crystal  symmetry  method  magnetization M [μ_B/atom]
cubic BaBiO3  Fm-3m  r2SCAN meta-GGA  0.00